Simulation summary

We ran GLLB-SC on ZrSi₅N₈ in #82 and found that its effective mass of electrons is 0.47 m0.